Simulation summary

Co2AlGe2 [P-3m1, no. 164] (+2% isotropic strain within the (0001) plane) was studied in r2SCAN meta-GGA, where its lowest Γ-point phonon frequency excluding acoustic modes (imaginary reported as negative) equals 133.0 cm⁻¹.

GaAs [P42/mnm, no. 136] (+2.4% isotropic strain within the (001) plane) was studied in r2SCAN meta-GGA, where its lowest Γ-point phonon frequency excluding acoustic modes (imaginary reported as negative) equals 34.30 cm⁻¹.